Crystal; System; Theory; Remark; E_act (adsorbed reactants → TS) [eV]
α-cristobalite SiO2(101) surface with 4.9 single silanol groups/nm²; "reaction O-SiH(NMe2)2* + OH → O-SiH(NMe2)(OH)* + NMe2 (ligand's substitution by a radical; following O-H* + SiH(NMe2)3 → O-SiH(NMe2)2* + HNMe2; the grafted Si is bonded to one O of the surface), 1.63 nm² cell"; HSE06-D3(BJ)//r2SCAN+rVV10; "not checked against measurements; a higher saddle may lie on the way; an electron probably moves, or a bond changes, on adsorption; the surface has already gained unpaired spins"; 0.26